Computed values

crystal; case; theory; remark; O K-edge XAS peak cross-section (1st of 4 peaks) [Mb]; O K-edge XAS intensity at the top of peak 2 of 4 (as a cross section) [Mb]; photoabsorption cross-section σ at the 3rd of 4 O K-edge peaks [Mb]; absolute height of the 4th of 4 oxygen K-edge XAS peaks [Mb]
amorphous indium gallium zinc oxide with an atomic ratio of In:Ga:Zn = 2:3:1; O atom (neighbours Ga at 1.88 Å (which has 5 O), Zn at 1.97 Å (4 O), Zn at 2.01 Å (4 O), Ga at 2.06 Å (5 O)), quenched, defect-free, sample ID 5, 1 eV broadening applied, energy calibrant: measured ZnO peak; r²SCAN with a full core hole; "not checked against measurements; a learned potential made the glass"; 1.36; 0.90; 0.64; 0.46